Calculations on ordered Ge₀.₁₂₅Si₀.₈₇₅ [#115] (uniaxial [001] strain of -4.5%) with PBEsol yield an energy relative to the unstrained structure of 14.12 meV per atom and a uniaxial stress (tension positive) of -4.614 GPa. Calculations on chalcopyrite CuBS₂ (under biaxial strain of +0.75% in the (100) plane) with WC yield an energy relative to the unstrained structure of 0.776 meV per atom and an avg. in-plane stress (+ = tension) of 1.345 GPa. With PBEsol, we obtain for ordered Sn₀.₁Ge₀.₃Si₀.₆ [#119] (uniaxial [110] strain of -2%) an energy relative to the unstrained structure of 2.765 meV per atom and a uniaxial stress (tension positive) of -1.973 GPa. With r2SCAN, we obtain for BeS (beryllium monosulfide) [#136] (uniaxial [001] strain of +1%) an energy relative to the unstrained structure of 0.764 meV per atom and a uniaxial stress (tension positive) of 1.681 GPa. Calculations on CuC₂N₃ (copper(I) dicyanamide) [#63] (under biaxial strain of -2% in the (001) plane) with r²SCAN+D3(BJ) yield an energy relative to the unstrained structure of 1.151 meV per atom and an avg. in-plane stress (+ = tension) of -0.764 GPa. Calculations on ordered GaP₀.₂₅As₀.₂₅Sb₀.₅ [#25] (ε = +1.5% along [010], all other strain components zero) with SevenNet-0+D3(BJ) (machine-learned potential) yield an energy relative to the unstrained structure of 1.424 meV per atom and a uniaxial stress (tension positive) of 1.206 GPa. With PBEsol, we obtain for Hg3In3As2PSe3 [Cm] (+4.5% biaxial strain in the (010) plane, other dimensions held) an energy relative to the unstrained structure of 40.88 meV per atom and an avg. in-plane stress (+ = tension) of 4.709 GPa. With BEEF-vdW, we obtain for wurtzite cadmium(II) selenide ((101̄0) in-plane biaxial strain of +1%, no out-of-plane cell relaxation) an energy relative to the unstrained structure of 1.211 meV per atom and an avg. in-plane stress (+ = tension) of 0.891 GPa. Calculations on TlSe-type In₀.₅Ga₀.₅Te (under biaxial strain of -1% in the (110) plane) with PBEsol yield an energy relative to the unstrained structure of 1.254 meV per atom and an avg. in-plane stress (+ = tension) of -0.720 GPa. Calculations on SnSi₄Ge₂C [#8] ((001) in-plane biaxial strain of -4.5%, no out-of-plane cell relaxation) with PET-OMat-S (machine-learned potential) yield an energy relative to the unstrained structure of 51.73 meV per atom and an avg. in-plane stress (+ = tension) of -10.25 GPa. With SOGGA, we obtain for ordered PbSe₀.₅Te₀.₅ [#129] ((001) in-plane biaxial strain of +2.4%, no out-of-plane cell relaxation) (remark: doubtful) an energy relative to the unstrained structure of 14.41 meV per atom. With LDA, we obtain for CoPS (cobalt phosphosulphide) [#31] (ε = +2% along [100], all other strain components zero) an energy relative to the unstrained structure of 5.128 meV per atom and a uniaxial stress (tension positive) of 6.301 GPa. With mBEEF, we obtain for AuLiH₂ [#166] (uniaxial [0001] strain of -1.5%) an energy relative to the unstrained structure of 0.786 meV per atom and a uniaxial stress (tension positive) of -1.431 GPa. Calculations on CdBa₂TeO₆ [#148] (under biaxial strain of +2.4% in the (0001) plane) with r2SCAN yield an energy relative to the unstrained structure of 10.79 meV per atom and an avg. in-plane stress (+ = tension) of 4.787 GPa. With r2SCAN, we obtain for Al5As2Sb3 [I-4m2] (+1% biaxial strain in the (001) plane) an energy relative to the unstrained structure of 1.615 meV per atom and an avg. in-plane stress (+ = tension) of 0.957 GPa. Calculations on Cd₆Te₅Se [#8] (under biaxial strain of +1.5% in the (010) plane) with bond-order (force field) yield an energy relative to the unstrained structure of 3.006 meV per atom and an avg. in-plane stress (+ = tension) of 0.968 GPa. With PBEsol, we obtain for cubic boron monoarsenide (uniaxial [001] strain of -1.5%) an energy relative to the unstrained structure of 2.383 meV per atom and a uniaxial stress (tension positive) of -3.667 GPa. With vdW-DF-C09, we obtain for LaBN2 [R-3m] (-0.75% biaxial strain in the (10-10) plane) an energy relative to the unstrained structure of 1.150 meV per atom and an avg. in-plane stress (+ = tension) of -1.492 GPa. Calculations on AlGa₂PAs₂ [#119] (under biaxial strain of +1.6% in the (001) plane) with PBEsol yield an energy relative to the unstrained structure of 3.870 meV per atom and an avg. in-plane stress (+ = tension) of 1.813 GPa. Calculations on wurtzite Si₀.₅Ge₀.₅ ((0001) in-plane biaxial strain of +2.4%, no out-of-plane cell relaxation) with GFN1-xTB (tight binding) yield an energy relative to the unstrained structure of 14.09 meV per atom and an avg. in-plane stress (+ = tension) of 3.778 GPa. With PBEsol, we obtain for SrAl₂S₄ (strontium thioaluminate) [#97] (under biaxial strain of -0.8% in the (110) plane) an energy relative to the unstrained structure of 0.904 meV per atom and an avg. in-plane stress (+ = tension) of -0.805 GPa. With non-SCC DFTB (tight binding), we obtain for c-boron nitride (uniaxial [111] strain of -0.5%) an energy relative to the unstrained structure of 0.342 meV per atom and a uniaxial stress (tension positive) of -3.485 GPa. With PBEsol, we obtain for ordered Sc₀.₅In₀.₅N [#141] (under biaxial strain of +1.5% in the (001) plane) an energy relative to the unstrained structure of 4.662 meV per atom and an avg. in-plane stress (+ = tension) of 4.252 GPa. Calculations on 1:2 ordered perovskite barium calcium tantalate (under +4.5% shear between [11̄00] and [112̄0]) with r2SCAN yield an energy relative to the unstrained structure of 7.766 meV per atom and a shear component of the stress tensor of 3.753 GPa. Calculations on MgCN₂ (magnesium carbodiimide) [#194] (under +1.5% shear between [11̄00] and [112̄0]) with PBEsol yield an energy relative to the unstrained structure of 0.388 meV per atom and a shear component of the stress tensor of 0.768 GPa. With r2SCAN, we obtain for monoclinic indium orthotantalate (uniaxial [010] strain of -1%) an energy relative to the unstrained structure of 0.647 meV per atom and a uniaxial stress (tension positive) of -1.716 GPa. With r²SCAN+D3(BJ), we obtain for Bi2Se2IBr [Pm] (+1.6% uniaxial strain along [001]) an energy relative to the unstrained structure of 0.844 meV per atom and a uniaxial stress (tension positive) of 0.495 GPa. With PBEsol, we obtain for ordered In₀.₂₅Al₀.₇₅N [#38] (under biaxial strain of -1.5% in the (001) plane) an energy relative to the unstrained structure of 4.022 meV per atom and an avg. in-plane stress (+ = tension) of -3.667 GPa. Calculations on MgLi₂GeTe₄ [#82] (under biaxial strain of +2% in the (001) plane) with CHGNet 0.3.0 (machine-learned potential) yield an energy relative to the unstrained structure of 0.742 meV per atom and an avg. in-plane stress (+ = tension) of 0.190 GPa. Calculations on Al2PAs [P3m1] (+1.2% biaxial strain in the (0001) plane) with r2SCAN yield an energy relative to the unstrained structure of 3.638 meV per atom and an avg. in-plane stress (+ = tension) of 2.211 GPa. With r2SCAN, we obtain for scheelite-type lutetium vanadate [#88] (under +3% shear between [100] and [001]) an energy relative to the unstrained structure of 1.977 meV per atom and a shear component of the stress tensor of 1.863 GPa. With r²SCAN-L, we obtain for ordered Ga₀.₆Al₀.₄As₀.₂Sb₀.₈ [#44] (uniaxial [010] strain of -1.5%) an energy relative to the unstrained structure of 1.086 meV per atom and a uniaxial stress (tension positive) of -1.344 GPa.